compound  system  method  remark  EB(O 1s) (adsorbate-free surface E_vac = 0, calibrated to one experimental line) [eV]  ΔBE(O 1s) vs. the substrate peak [eV]
α-cristobalite SiO₂(101) with OSiMe3 and OH coverages of 2.4 and 2.4 nm⁻²  O atom (bonded to O and Si of the surface; accepting an H bond from O) of adsorbed atomic O, θ = 0.61 nm⁻²  PBEsol ΔSCF on r2SCAN+rVV10 geometries  its lab check passed, but had no case like this; one of several forms of this termination; at best metastable, as a reacted form is lower; a bond of the surface opens; less sure, as electrons probably drifted into a level that the hole pulls down  538.30  1.08